DFT results

isolated Pt(ads) on biaxially strained Ti(0001) (ε = −3%, compressive) by DFT-PBEsol (remark: probably depends on the cell's size; the program warned about an electronic state; the clean slab's structure differs between functionals) => nearest-neighbour distance to Ti at the preferred adsorption site 2.44 Å, z<sub>ad</sub> − z<sub>top</sub>(clean) at the lowest-energy site 1.36 Å, adatom local spin magnetic moment, magnitude, by Hirshfeld analysis at the energetically most favourable site 0.00 μB